DFT results

Crystal; Symmetry; Case; Functional; E_vac − E_F [eV]
BaAg4Al4; I422, tetragonal; (001) surface; r²SCAN; 3.65